Simulation summary

| crystal | case | theory | remark | result |
|---|---|---|---|---|
| interstitial C atom at the boundary between fcc Ir grains meeting on (1 -4 1)/(-11 -4 5), asymmetric Σ27, 35.4° | position 134 in the MLIP stability order of 148 sites (most stable = 1), coverage of 1.06 solute atoms per nm² | PBEsol | not checked against measurements | solute segregation energy with respect to the most stable solute site in bulk Ir (negative for attraction) 0.24 eV |
| in-plane B diffusion at the Ir(111)/TiN(111) coincidence interface (N-terminated TiN) | 16:13 coincidence cell, rotation angle 13.9°, TiN strained by 0.8% and 0.8% | RPBE | the same calculation in r2SCAN missed its lab check; an idealized interface | ΔE<sub>seg</sub> (reference: most stable solute site in bulk Ir, negative = segregation favored) -1.47 eV |